With r²SCAN, we obtain for Ti3SnO8 [No. 3] a me* at 33° from c of 1.0 mₑ, a me* along b of 2.1 mₑ and an electron eff. mass (33° off the (100) normal) of 4.0 mₑ.
Calculations on ErCdNpO6 [P42nm] with HSE06 (remark: 4f levels left out) yield a calculated smallest valence-to-conduction band separation at the same k-point of 2.98 eV, a calculated Eg (with SOC) of 2.52 eV and a calculated lowest direct bandgap including spin-orbit interaction of 2.53 eV.
With r2SCAN+rVV10 shifted to the HSE06 gap, we obtain for C12H14O6 [P21/c] a photon energy hν at the 1 per micron onset of direct absorption of 3.21 eV, a calculated blueshift of the absorption onset from the bandgap of 0.04 eV, a photon energy hν at the 10 per micron onset of direct absorption of 3.21 eV, a direct optical absorption coefficient α at λ = 589 nm of 0.00 per μm and a theoretical maximum power conversion efficiency of a 0.5 μm thick solar cell from direct absorption of 1.8 %.
Calculations on Ca3Mg2Sb4 [No. 12] with r2SCAN+rVV10 yield a C11 of 70.6 GPa, a C12 of 20.2 GPa, a C13 of 19.6 GPa, a C22 of 75.7 GPa, a C23 of 33.5 GPa and a C33 of 69.0 GPa.
With r²SCAN, we obtain for Ca2Cu2Al [No. 15] a C44 of 23.2 GPa, a C55 of 33.7 GPa, a C66 of 23.6 GPa, a C15 of -9.0 GPa, a C25 of -0.7 GPa and a C35 of -1.9 GPa.
With r²SCAN, we obtain for RbLu(NH2)4 [No. 15] an electron DOS effective mass of 0.46 mₑ, a 300 K effective density of conduction-band states NC of 7.8e+18 per cm³, a gap to the next-higher conduction band of 1.55 eV, a mh of 4.7 mₑ, a mh* (DOS) of 12 mₑ and an effective valence band density of states (300 K) of 9.9e+20 per cm³.
With r²SCAN, we obtain for SmNiGa2 [No. 65] a density of states at the Fermi level of 0.51 per eV per atom.
Calculations on CoMn3N4 [No. 121] with r²SCAN yield a formation energy from the elements of -0.35 eV atom⁻¹.